Simulation summary

At the r2SCAN meta-GGA level, P solute at the Σ17 (530)[001] symmetrical tilt GB in bcc Mo (one impurity atom per 0.87 nm²) (remark: only its sign was checked against measurements) shows a ΔW_sep per solute atom (Rice-Wang), solute at the most stable site of either fracture surface, negative for embrittlement of -1.51 eV and a segregation-induced change in ideal work of fracture per unit area, solute at its most stable site on either fracture surface of -0.28 J/m2.
At the rev-vdW-DF2 level, an ordered monolayer of the silanetriol C12H12O3Si (O-H* + R-Si(OH)3 → O-Si(OH)2R* + H2O, R = biphenyl-4-yl) on OH-terminated α-cristobalite SiO2(101) (single silanols, 4.9 nm⁻²) (areal density 4.9 nm⁻², 2-molecule supercell) (remark: this kind of calculation missed its lab check; such changes were mostly too negative; the silanes aren't cross-linked; includes a rearrangement of the surface) shows a work function shift ΔΦ on coating (vacuum-level step, excluding band bending) of -0.70 eV.